Calculated properties

Task: estimate the HSE result for the (100) surface of LaIrPdGa2 (space group P4/nmm) (6.4 Å film) (remark: doubtful: it includes the strain energy of another functional's geometry).
Answer: surface energy 1.16 J/m²

Q: What does r²SCAN+rVV10 give for Mo2As3(100) (space group P21/m, no. 11) (12.0 Å thin film) (remark: doubtful: it includes the strain energy of another functional's geometry)?
A: The surface energy is 1.13 J/m².

Q: What does GGA-PBEsol give for CaAg4P2(001) (space group P42/mnm, no. 136) (10.2 Å thin film)?
A: The surface energy is 0.91 J/m².

Q: What does r²SCAN give for MgY2GeO6(11-20) (space group R-3, no. 148) (5.4 Å thin film)?
A: The surface energy is 1.21 J/m².

Task: estimate the optPBE-vdW result for InSnSe3(001) (space group P-1, no. 2) (7.2 Å thin film) (remark: doubtful: it includes the strain energy of another functional's geometry).
Answer: surface energy 0.23 J/m²

Task: estimate the r²SCAN+SOC result for SrPdP(11-20) (space group P63/mmc, no. 194) (8.2 Å thin film) (remark: doubtful: it includes the strain energy of another functional's geometry).
Answer: surface energy 1.12 J/m²

Task: estimate the OFR2 result for Ti2CuH2(100) (space group I4/mmm, no. 139) (6.2 Å thin film) (remark: doubtful: it includes the strain energy of another functional's geometry).
Answer: surface energy 1.89 J/m²

Q: What does SevenNet-l3i5 (machine-learned potential) give for V3C(010) (space group Pnma, no. 62) (16.4 Å thin film)?
A: The surface energy is 3.07 J/m².

Task: estimate the PET-OMat-S (machine-learned potential) result for Mn2B(100) (space group I4/mcm, no. 140) (10.0 Å thin film).
Answer: surface energy 3.60 J/m²

Task: estimate the HSE result for MgIn6Sn2(0001) (space group P-3m1, no. 164) (9.9 Å thin film) (remark: doubtful: it includes the strain energy of another functional's geometry).
Answer: surface energy 0.48 J/m²

Task: estimate the HSE result for the (001) surface of Zr3CoGe2 (space group Pnma) (10.4 Å film) (remark: doubtful: it includes the strain energy of another functional's geometry).
Answer: surface energy 1.88 J/m²

Task: estimate the r²SCAN result for InVO4-V(001) (7.4 Å thin film).
Answer: surface energy 1.19 J/m²

Q: What does vdW-DF-cx give for the (0001) surface of La2Pt6Zn (space group P-3m1) (18.2 Å film) (remark: doubtful: it includes the strain energy of another functional's geometry)?
A: The surface energy is 1.30 J/m².

Q: What does vdW-DF-C09 give for Fe8Ir(100) (space group I4/mmm, no. 139) (8.5 Å thin film) (remark: doubtful: it includes the strain energy of another functional's geometry)?
A: The surface energy is 3.35 J/m².

Task: estimate the DFT-LDA result for NaLiZnO2(100) (space group C2/m, no. 12) (10.5 Å thin film) (remark: doubtful: it includes the strain energy of another functional's geometry).
Answer: surface energy 0.58 J/m²

Q: What does HSE give for Co2AgAl3(110) (space group P4/mmm, no. 123) (10.0 Å thin film) (remark: doubtful: it includes the strain energy of another functional's geometry)?
A: The surface energy is 1.86 J/m².

Q: What does HSE give for orthorhombic LuFeO3(100) (8.3 Å thin film)?
A: The surface energy is 1.27 J/m².

Q: What does MACE-MPA-0 (machine-learned potential) give for GaO(001) (space group P41212, no. 92) (6.7 Å thin film)?
A: The surface energy is 1.20 J/m².

Q: What does HSE give for Ba2SrAu6(10-10) (space group P6/mmm, no. 191) (21.4 Å thin film) (remark: doubtful: it includes the strain energy of another functional's geometry)?
A: The surface energy is 0.64 J/m².

Task: estimate the PET-OMat-S (machine-learned potential) result for the (100) surface of CaAg2Sn (space group Pmmn) (12.2 Å film).
Answer: surface energy 0.64 J/m²

Q: What does MACE-MPA-0 (machine-learned potential) give for the (11-20) surface of MgYPt2Si2 (space group P-3m1) (8.4 Å film)?
A: The surface energy is 1.28 J/m².

Task: estimate the r²SCAN+D3(BJ)-ATM result for CdIn4Sb4S(11-20) (space group R3m, no. 160) (6.8 Å thin film).
Answer: surface energy 0.51 J/m²

Q: What does HSE give for the (110) surface of GaGe2Bi (space group I-42d) (8.5 Å film) (remark: doubtful: it includes the strain energy of another functional's geometry)?
A: The surface energy is 0.65 J/m².

Task: estimate the PBEsol+D3(BJ) result for KNaGe2As2(11-20) (space group P3m1, no. 156) (7.6 Å thin film) (remark: doubtful: it includes the strain energy of another functional's geometry).
Answer: surface energy 0.73 J/m²